NiGaO₃, (001) film, film thickness ca. 9 Å, {0001} surface in the underlying hexagonal setting, In substitution at the outermost Ga positions; HSE06; largest spin moment on one atom: 1.691 μB
MgMnO₂ (space group #12); r²SCAN+rVV10; largest spin moment on one atom: 4.363 μB
PrZnSbO (space group #129); r2SCAN (remark: doubtful: the cell isn't fully relaxed); largest spin moment on one atom: 1.911 μB
InMnVF6 (space group P312), (11-20) surface, 11.0 Å film; r2SCAN; largest spin moment on one atom: 4.411 μB